Computed values

When ordered Ge₁.₅Si₁.₅C (Cm) is calculated with HSE06, the electronic density of states near the Fermi level (within about 0.2 eV) is 0.032 states/eV per atom.

We ran HSE06 on ordered ZnS₀.₂₅Se₀.₂₅Te₀.₅ (Cm) (+1.5% uniaxial strain along [010]) and found that its theoretical Eg (direct) is 1.299 eV, its strain energy is 1.254 meV per atom and its uniaxial stress σ (positive in tension) is 1.054 GPa.

When Nb₂PtNi (P4/mmm) is calculated with HSE06, the electronic density of states near the Fermi level (within about 0.2 eV) is 0.511 states/eV per atom, the Hill-averaged shear modulus GH is 89.75 GPa, the VRH Young's modulus is 238.2 GPa, the elastic constant C11 is 283.6 GPa, the elastic constant C12 is 235.4 GPa and the elastic constant C13 is 158.3 GPa.

We ran HSE06 on Sc₂CrN₃ (C2/m) (remark: doubtful: the cell isn't fully relaxed) and found that its ΔHf is -1.6 eV per atom.